Simulation summary

When VTi2NiSi4 in Pm is calculated with GGA-PBE, the mean distance between the vanadium site and the 14 closest atoms is 2.870 Å.